Computed values

formula & space group & system & functional & calculated band gap E$_g$ [eV] \\
\hline
LiCaAs & - & slab cut parallel to the (001) plane, thickness ~8 Å, Cd replacing the outermost Ca atoms & HISS & 1.81 \\
HfSeH2 & R-3m & sheet, 2 layers & HSE12s+SOC & 1.44 \\
CrZn$_4$ & - & slab cut parallel to the (110) plane, ~13 Å slab cut parallel to the {210} planes of the cubic parent structure & PBEsol+DMFT & 0.00 \\
Co$_2$AlGa & Fm-3m & - & HSEsol & 0.00 \\
SrNiCuSi(11-20) & R3m & film thickness 10.1 Å & optPBE-vdW & 0.00 \\
ScCoC$_2$(1 0 0) & P4/nmm & film thickness 15.0 Å & HSE06 & 0.00 \\
Nb$_4$CrN$_5$(1 0 0) & I4/m & film thickness 3.4 Å & HSE06 & 0.00 \\
LuFeNO(1 1 0) & P4/mmm & film thickness 6.9 Å & PBEsol+DMFT & 1.68 \\
Hf$_2$Zr$_2$N$_3$ & C2/m & - & HSE06 & 0.00 \\
MnAgAl$_2$(1 1 0) & P4/mmm & film thickness 3.9 Å & LDA & 0.00 \\
Mn$_2$CoSn(1 1 0) & F-43m & film thickness 8.4 Å & HSE06 & 0.00 \\
BaZnIn4 & Cmcm & - & HSE06 & 0.00 \\